Simulation summary

TiCpCl3 adsorbed on Si/Ti-terminated C54-TiSi2(131) (axes a < b < c) / detailed balance with unit sticking on r²SCAN+rVV10//rev-vdW-DF2 (remark: the same calculation in rev-vdW-DF2 missed its lab check on binding energies; some starts fell apart, so it may be short-lived) / log10 of the rate constant for desorption in s⁻¹ at 200 °C -12.1 / log10 of the rate constant for desorption in s⁻¹ at 300 °C -6.9 / log10 of the rate constant for desorption in s⁻¹ at 400 °C -3.3
AlH2(CH3) adspecies on the Al termination of NiAl(100) / detailed balance with unit sticking on optB88-vdW//rev-vdW-DF2 (remark: the same calculation in rev-vdW-DF2 missed its lab check on binding energies) / log10 of the rate constant for desorption in s⁻¹ at 200 °C -11.3 / log10 of the rate constant for desorption in s⁻¹ at 300 °C -6.4 / log10 of the rate constant for desorption in s⁻¹ at 400 °C -3.0
SiBr2Cl2* on Si-terminated ZrSi2(021) (c < a < b) / detailed balance with unit sticking on r²SCAN+rVV10//rev-vdW-DF2 (remark: the same calculation in rev-vdW-DF2 missed its lab check on binding energies) / log10 of the rate constant for desorption in s⁻¹ at 200 °C 12.7 / log10 of the rate constant for desorption in s⁻¹ at 300 °C 13.3 / log10 of the rate constant for desorption in s⁻¹ at 400 °C 13.7
CH3NC(CH3)NCH2 adsorbed on the Al/Cu-terminated (001) surface of η2-CuAl, indexed with b < c < a / detailed balance with unit sticking on rev-vdW-DF2 (remark: this method missed its lab check on binding energies) / log10 of the rate constant for desorption in s⁻¹ at 200 °C -18.2 / log10 of the rate constant for desorption in s⁻¹ at 300 °C -11.6 / log10 of the rate constant for desorption in s⁻¹ at 400 °C -7.0
MoOBr3 adspecies on the Si termination of Mo5Si3(110) / detailed balance with unit sticking on rev-vdW-DF2 (remark: this method missed its lab check on binding energies) / log10 of the rate constant for desorption in s⁻¹ at 200 °C -18.3 / log10 of the rate constant for desorption in s⁻¹ at 300 °C -11.7 / log10 of the rate constant for desorption in s⁻¹ at 400 °C -7.1
cyclo-CH2CH2CH2CH2CH2CH2CH2CH2_ads at the Ir(100) surface / detailed balance with unit sticking on rev-vdW-DF2 (remark: this method missed its lab check on binding energies) / log10 of the rate constant for desorption in s⁻¹ at 200 °C 7.1 / log10 of the rate constant for desorption in s⁻¹ at 300 °C 8.7 / log10 of the rate constant for desorption in s⁻¹ at 400 °C 9.8
AlCl3 adsorbed on the Ni(111) surface / detailed balance with unit sticking on r²SCAN+rVV10//rev-vdW-DF2 (remark: the same calculation in rev-vdW-DF2 missed its lab check on binding energies; some starts fell apart, so it may be short-lived) / log10 of the rate constant for desorption in s⁻¹ at 200 °C -7.1 / log10 of the rate constant for desorption in s⁻¹ at 300 °C -3.1 / log10 of the rate constant for desorption in s⁻¹ at 400 °C -0.3
AlH2(iPr-amd) adsorbed on Cu(111), iPr-amd: N,N'-diisopropylacetamidinate / detailed balance with unit sticking on r²SCAN+rVV10//rev-vdW-DF2 (remark: the same calculation in rev-vdW-DF2 missed its lab check on binding energies; some starts fell apart, so it may be short-lived) / log10 of the rate constant for desorption in s⁻¹ at 300 °C -1.9 / log10 of the rate constant for desorption in s⁻¹ at 400 °C 1.0